## orthorhombic tritantalum pentanitride, Se atom occupying a N lattice site, occupying 8f with 3 Ta neighbours at an average 2.01 Å
HSE06 hybrid DFT results
distance between Se and its nearest neighbor N in the +5 charge state: 1.82 angstrom
Δr(Se) from the lattice site, q = +5: 2.06 angstrom
distance between Se and its nearest neighbor N in the +3 charge state: 1.95 angstrom
Δr(Se) from the lattice site, q = +3: 1.53 angstrom
distance between Se and its nearest neighbor Ta in the +1 charge state: 2.46 angstrom
Δr(Se) from the lattice site, q = +1: 0.99 angstrom